First-principles data

r2SCAN meta-GGA run on Ru₂Ta₄N (space group Fd-3m, No. 227) finished: states at Fermi level with spin-orbit coupling = 0.28 per eV per atom, cohesive energy with spin-orbit coupling = 7.38 eV/atom
r2SCAN meta-GGA run on Ga₂Au₄La₃ (space group C2/m, No. 12) finished: states at Fermi level with spin-orbit coupling = 0.71 per eV per atom